First-principles data

DFT-LDA predicts that BiScSeTe2 (space group R-3m) (remark: doubtful: it includes the strain energy of another functional's geometry) has a ΔHf of -0.77 eV per atom. DFT-LDA predicts that La2InGe3Al4 (space group Amm2) has a ΔHf of -0.38 eV per atom. vdW-DF2 gives wolframite-type gallium niobate a ΔHf of -2.61 eV per atom. HSE06 hybrid DFT gives cubic AgCaGaSr (space group F-43m, cubic) (remark: doubtful: it includes the strain energy of another functional's geometry) a ΔHf of -0.28 eV per atom.